First-principles data

1. 2H-WSe2 (P63/mmc) with Br on 2.08% of the Se sites (6.7×10²⁰ cm⁻³), bulk layered crystal, periodic array of neutral dopants, at the undoped r2SCAN+rVV10 lattice, no spin-orbit coupling: r2SCAN on r2SCAN+rVV10 geometries (remark: not checked against measurements) folding-corrected band slope dE/dk at the Fermi surface relative to the undoped band's 0.88, unfolded spectral weight at the Fermi level 72 %, relative Br weight in the band's Fermi-surface states 2.5 %, replaced-atom character of the undoped band at the Fermi surface 0.5 %
2. BAs (F-43m) with Zn on 6.25% of the B sites (2.3×10²¹ cm⁻³), periodic array of neutral dopants, at the undoped r2SCAN lattice, no spin-orbit coupling: HSE06 on r2SCAN geometries (remark: not checked against measurements; the mass is rough, as the band is strongly mixed) folding-corrected band slope dE/dk at the Fermi surface relative to the undoped band's 0.99
3. SrTiO3 in the cubic Pm-3m structure with 6.25% of the Sr atoms replaced by Y (1.0×10²¹ cm⁻³), periodic dopants in the neutral charge state, lattice vectors of the r2SCAN-relaxed undoped host, spin-orbit effects omitted: HSE06 on r2SCAN geometries (remark: not checked against measurements; forms that distort the whole host were lower) folding-corrected band slope dE/dk at the Fermi surface relative to the undoped band's 1, unfolded spectral weight at the Fermi level 99 %, relative Y weight in the band's Fermi-surface states 0.3 %, replaced-atom character of the undoped band at the Fermi surface 0.1 %
4. Ga-site-doped GaP (F-43m) with 7.7×10²⁰ Tl atoms per cm³ (3.12% of that sublattice), periodic dopants in the neutral charge state, lattice vectors of the r2SCAN-relaxed undoped host, spin-orbit effects omitted: r2SCAN (remark: not checked against measurements) CB velocity ratio (doped/undoped, corrected for zone folding, at the E_F expected for 1 e⁻ per dopant) 0.99, spectral weight of the unfolded conduction band at the hypothetical E_F for n = N_dopant 95 %, site-projected CB weight on Tl (at the filling level for 1 electron/dopant) 3.1 %, host CB weight on the substitution site before doping (at E_F for one electron per dopant) 1.9 %